ErMnSi [Pnma] by DFT (r2SCAN) -> ΔEf -0.68 eV atom⁻¹
cubic rubidium hexafluoroantimonate [Fm-3m, cubic] by DFT (r2SCAN) -> ΔEf -2.76 eV atom⁻¹
MnFe3Al2 [Cmmm] by DFT (PBEsol) -> maximum local moment m_max 1.62 μB, magnetization 0.00 T, Fermi-level spin polarization magnitude 0.0 %, energy by which FM order is favored over the best competing order -11 meV per magnetic atom
orthorhombic CrF5Ni [Immm, orthorhombic] by r2SCAN+U -> mean atomic volume 12.5 Å^3/atom